First-principles data

Calculations on the reaction PCl3 → PCl* + Cl* + Cl* on clean p(2×2)-reconstructed Si(100) surface with asymmetric dimers (1.18 nm² cell) with r2SCAN+rVV10 yield a length of the new Cl-Si bond in the product (shortest of 3) of 2.07 Å, a length of the new Cl-Si bond in the product (longest of 3) of 2.28 Å and a product-state length of the newly formed P–Si bond of 2.21 angstrom.

With r2SCAN+rVV10, we obtain for the reaction HfCl4 → HfCl3* + Cl* on amorphous SiO2 with 4.1 Si-CH3 per nm² (1.45 nm² cell) (remark: may include the release of crowding strain; one patch of a glass that a learned potential made; the slab may have a lower form) a product-state length of the newly formed Cl–Si bond of 2.05 angstrom.

Calculations on the reaction SiCl3* → SiCl2* + Cl* (decomposition of an adsorbed fragment; the group's Cl moves to a surface Si atom that is two bonds from its site, and its Si atom bonds to a surface Ge atom that is two bonds from its site) at the two atoms of one dimer (Si-SiCl3 and Si-Cl) on otherwise adsorbate-free Si0.5Ge0.5(001) 2×1 surface, epitaxially strained to Si (−2.0%) (2.36 nm² cell) with r2SCAN+rVV10 (remark: a state with two lone dangling bonds may have a lower, spin-polarized form; one random arrangement of the alloy; the reference surface relaxed to a lower form) yield a bond distance of the new Cl-Si bond in the product state of 2.07 angstrom and a bond distance of the new Si-Ge bond in the product state of 2.47 angstrom.

With r2SCAN+rVV10, we obtain for the reaction SiH2Cl* → SiH2* + Cl* (decomposition of an adsorbed fragment; the group's Cl moves to a surface Si atom that is two bonds from its site, and its Si atom bonds to a surface Si atom that is two bonds from its site) at the two atoms of one dimer (Si-SiH2Cl and Si-Cl) on otherwise clean Si(001)-(2×1) with one subsurface C atom directly below the reaction site (2.36 nm² cell) (remark: a state with two lone dangling bonds may have a lower, spin-polarized form; other bonds change too) a bond distance of the new Cl-Si bond in the product state of 2.08 angstrom and a new Si-Si bond length in the product of 2.47 angstrom.

Calculations on the reaction MoCl5 → MoCl5* (in which the surface's Si-N bond parts) on amorphous Si3N4 surface with 4.3 NH2 nm⁻² and 4.3 NH nm⁻² (1.16 nm² cell) with r2SCAN+rVV10 (remark: its edge-sharing tetrahedra may be unusually reactive; one patch of a glass that a learned potential made; the slab has a lower form) yield a product-state length of the newly formed Cl–Si bond of 2.15 angstrom.